DFT results

Formula, System, Functional, Remark, Al 2p3/2 binding energy shift relative to the substrate peak [eV], Initial-state term of ΔEB(Al 2p3/2) relative to the substrate line [eV], Screening component of the substrate-referenced aluminum 2p3/2 binding-energy shift [eV]
bare α-Al2O3(0001), "Al atom (in CH3Al; bonded to C, and to 3 O of the surface) of reacted AlHMe2 (split into CH3Al (on O), H (on Al) and CH3 (on Al)), coverage 0.73 per nm²", r2SCAN ΔSCF on r2SCAN+rVV10 geometries, "its lab check passed, but had no case like this; other products may be lower", 0.18, -0.08, 0.26